First-principles data

gas-phase reaction Ru(cod)(CO)3 → Ru(cod)(CO)2 + CO, cod: 1,5-cyclooctadiene by a collision-limit estimate on ωB97M-V//PBE0-D3(BJ) with Lindemann falloff (remark: not checked against measurements) -> log10 of the upper-bound first-order rate constant (s⁻¹) at 300 °C under 100 Pa of N₂ 5.7
a-InZnO (In:Zn = 1:1), In atom (bonded to 5 O; 3.95 Å from the defect) at interstitial H (charge -1; as a hydroxyl; nearest metals Zn at 2.5 Å, Zn at 2.6 Å, Zn at 2.7 Å, In at 2.8 Å and Zn at 3.0 Å) by HSE06 on r2SCAN geometries (remark: such values missed their lab check, which had only other elements; a learned potential made the glass; it may ionize in a larger cell; metals trap two of the electrons, and in HSE06 such forms are almost never as stable as charge +1; includes a lasting rearrangement of the glass) -> quadrupole coupling constant C_Q of ¹¹⁵In -213 MHz
m-HfO₂(1̄11)-supported Rh_4 cluster (bare support), lowest-energy flat-lying configuration by r2SCAN+rVV10 -> minimum Rh–Rh distance within the cluster 2.33 Å, nearest-neighbor distance to a surface O atom 2.12 Å, total Bader charge of the cluster 0.14 e, Σm_Hirshfeld over the cluster atoms (spin only) 3.8 Bohr magnetons, cluster–support adhesion energy, E_adh (gas-phase cluster fixed in the adsorbed geometry as reference, positive for binding) 5.66 eV
Te on W's site in free-standing monolayer 2H-WTe2 by HSE06 hybrid DFT (remark: such sites, shapes and spins missed their lab check) -> net spin magnetic moment (q = -1) 1 Bohr magnetons, net spin magnetic moment (q = -2) 0.0 Bohr magnetons
rutile TiO₂ with 2 Ti replaced by Sc and 1 oxygen vacancy in a supercell of 8 formula units, lowest-energy config. found, fully strained (101) epi film on MoO₂, SG P1 by DD-PBE0 on r2SCAN+rVV10 geometries (remark: not checked against measurements) -> computed bandgap energy 4.0 eV
dissociative electron attachment to gas-phase ScF₂ yielding ScF⁻ + F by ωB97M-V//ωB97X-D3(BJ) (remark: not checked against measurements) -> thermochemical threshold Eth(0 K) 5.56 eV
the aqueous cleavage of the Si-O bond of Si(OH)2-O in the ring Si(OH)2O(Si(OH)2O)2 (a cluster model of strained SiO2) by H3PO4, 3 further explicit waters, etchant at 1 mol/L, an alternative to the lowest path found, associative path by r2SCAN-D4/SMD//B3LYP-D4 (remark: this method missed its lab check) -> Δ‡G at 25 °C (greatest increase from the reactants or any preceding local minimum) 69.2 kJ mol⁻¹
amorphous Si₃N₄ surface with 4.3 NH₂ nm⁻² and 4.3 NH nm⁻², bis(ethylbenzene)molybdenum adsorbed on a full inhibitor layer of butanal (bound by butanal → C4H8O*; 0.9 per nm²), 1.16 nm² supercell by r2SCAN+rVV10 (remark: not checked against measurements; crowded by its periodic images; one patch of a glass that a learned potential made; the slab has a lower form) -> molecular ΔE_ads (negative for binding) -1.11 eV